DFT results

Mg2LiP2 (No. 139) / r²SCAN / ρ_calc 1.966 g/cm^3 / average nearest-neighbor distance 2.712 Å / lattice parameter a 4.283 Å / cell parameter along the c axis 10.82 Å / average distance from the Mg site to its 4 nearest neighbors 2.571 Å
ZnK4As2 (No. 166) / PET-MAD-S 1.6 (machine-learned potential) (remark: without LO-TO splitting) / highest optical phonon frequency at Γ 334 cm^-1
CuAu-ordered Ga2PAs (No. 115), +1.5% biaxial strain in the (001) plane / GFN1-xTB (tight binding) / E(ε) − E(0) 2.855 meV/atom / avg. in-plane stress (+ = tension) 1.318 GPa
L12 Cu3Pd, on the lattice of AuCu3 / PBE / DOS near E_F (about ±0.2 eV) 0.360 states/eV per atom